Simulation summary

Q: What does optPBE-vdW give for Ta3Cr2Mo4 in P-3m1 (+0.75% uniaxial strain along [1-100])?
A: The density of states within about 0.2 eV of the Fermi level is 0.612 states/eV per atom.

Q: What does HSE give for AgRuNi2C in P4/mmm?
A: The density of states within about 0.2 eV of the Fermi level is 0.556 states/eV per atom, the shear modulus (Hill average) is 90.14 GPa, the Young's modulus (Hill average) is 238.1 GPa, the elastic constant C11 is 325.6 GPa, the elastic constant C12 is 157.6 GPa and the elastic constant C13 is 130.7 GPa.

Q: What does DFT-LDA give for zirconium tritelluride in No. 63 (pressure: 4.5 GPa)?
A: The density of states within about 0.2 eV of the Fermi level is 0.298 states/eV per atom.

Q: What does GGA-PBEsol give for L12 Ag3In?
A: The density of states within about 0.2 eV of the Fermi level is 0.289 states/eV per atom and the mean Fermi velocity is 12.67 10⁵ m/s.

Task: estimate the MVS result for Au1 La1 Pd1 Sn2 in No. 129 (uniaxially strained by +1.5% along [110], zero transverse strain).
Answer: density of states within about 0.2 eV of the Fermi level 0.382 states/eV per atom

Task: estimate the r²SCAN result for As3 Fe1 La2 Rh4 in No. 115.
Answer: density of states within about 0.2 eV of the Fermi level 0.546 states/eV per atom, spin polarisation near the Fermi level -27.06 %, shear modulus (Hill average) 57.41 GPa, Young's modulus (Hill average) 152.1 GPa, elastic constant C11 216.0 GPa and elastic constant C12 89.62 GPa

Q: What does BLYP give for manganese aluminum in No. 123 (uniaxially strained by +3% along [110], zero transverse strain)?
A: The density of states within about 0.2 eV of the Fermi level is 0.547 states/eV per atom, the mean Fermi velocity is 4.547 10⁵ m/s, the spin polarisation near the Fermi level is -41.62 % and the largest spin moment on one atom is 2.259 μB.
In experiments on unstrained MnAl (τ, P4/mmm), the ordered moment is 1.94 μB (for Mn).

Task: estimate the DFT-LDA result for Ag3 Cu3 Sn2 in No. 160.
Answer: density of states within about 0.2 eV of the Fermi level 0.227 states/eV per atom

Task: estimate the GGA-PBEsol result for Au2 Ga1 Mg1 in No. 225 (in the MgAu2Al lattice).
Answer: density of states within about 0.2 eV of the Fermi level 0.276 states/eV per atom

Task: estimate the WC result for ScPd6Bi in P4/mmm.
Answer: density of states within about 0.2 eV of the Fermi level 0.310 states/eV per atom

Q: What does GGA-PBEsol give for Ga3 Sn1 Sr2 Zn4 in No. 115?
A: The density of states within about 0.2 eV of the Fermi level is 0.346 states/eV per atom.

Task: estimate the HSE result for hcp copper.
Answer: density of states within about 0.2 eV of the Fermi level 0.245 states/eV per atom, mean Fermi velocity 13.39 10⁵ m/s and energy relative to the fcc structure 10.89 meV/atom

Task: estimate the v2-sregTM result for Co1 Pd2 Pt2 in No. 139 (pressure: 15 GPa).
Answer: density of states within about 0.2 eV of the Fermi level 1.160 states/eV per atom, spin polarisation near the Fermi level -18.77 % and largest spin moment on one atom 1.983 μB

Q: What does rVV10 give for La1 Y4 in No. 87?
A: The density of states within about 0.2 eV of the Fermi level is 1.712 states/eV per atom.

Q: What does PBEsol+SOC give for Fe1 Sn1 Y1 in No. 129 (in the YFeGe lattice)?
A: The density of states within about 0.2 eV of the Fermi level is 1.020 states/eV per atom, the largest spin moment on one atom is 0.474 μB and the largest orbital moment on one atom, in size is 0.020 μB.

Q: What does r²SCAN give for ruthenium(IV) oxide in No. 136?
A: The density of states within about 0.2 eV of the Fermi level is 0.505 states/eV per atom.

Task: estimate the HSE result for Ag1 Cu1 Ga2 W4 in No. 6 ((001) in-plane biaxial strain of +3%, no out-of-plane cell relaxation).
Answer: density of states within about 0.2 eV of the Fermi level 0.308 states/eV per atom, energy relative to the unstrained cell 30.57 meV/atom and mean in-plane stress, positive in tension 10.71 GPa

Q: What does HSEsol give for NbPt in Pm-3m?
A: The density of states within about 0.2 eV of the Fermi level is 1.017 states/eV per atom, the mean Fermi velocity is 5.870 10⁵ m/s and the energy relative to the Pmma structure is 460.0 meV/atom.

Task: estimate the AM05 result for Al4 Cu1 Ni3 in No. 47 (in the Pt3CuAl4 lattice).
Answer: density of states within about 0.2 eV of the Fermi level 0.382 states/eV per atom

Q: What does BEEF-vdW give for Ge2 Np1 Pt2 in No. 139 (remark: not the ground state; doubtful: the run may have ended in a false, metastable or unconverged electronic or spin state)?
A: The density of states within about 0.2 eV of the Fermi level is 1.816 states/eV per atom, the spin polarisation near the Fermi level is 57.83 % and the largest spin moment on one atom is 3.959 μB.

Task: estimate the r²SCAN+SOC result for As1 Fe3 in No. 221.
Answer: density of states within about 0.2 eV of the Fermi level 0.390 states/eV per atom, largest spin moment on one atom 2.875 μB and largest orbital moment on one atom, in size 0.054 μB

Task: estimate the r²SCAN-L result for TiAl3-type TaPd3.
Answer: density of states within about 0.2 eV of the Fermi level 0.369 states/eV per atom and mean Fermi velocity 5.229 10⁵ m/s

Task: estimate the GGA-PBEsol result for Co1 Ir1 Zr1 in No. 74 ((010)-plane biaxial strain: -0.5%).
Answer: density of states within about 0.2 eV of the Fermi level 1.113 states/eV per atom, energy relative to the unstrained cell 1.102 meV/atom and mean in-plane stress, positive in tension -2.323 GPa

Q: What does DFT-LDA give for Pt3 S2 Se3 Te1 in No. 8?
A: The density of states within about 0.2 eV of the Fermi level is 0.205 states/eV per atom.